DFT results

compound; space group; case; method; remark; γ_surf [J m⁻²]
hexagonal AlHfNiPd(11-20) slab; P-6m2, #187; 10.4 Å film; HSE06; doubtful: it includes the strain energy of another functional's geometry; 2.03